{"formula": "zinc-blende GeSi", "sg": "F-43m", "case": "substitutional Au on the Ge site, ordered structure, +1 charge state", "xc": "r²SCAN", "remark": "rough, as its electronic state depends on the k-points", "Au displacement from the ideal lattice site [Å]": 0.13}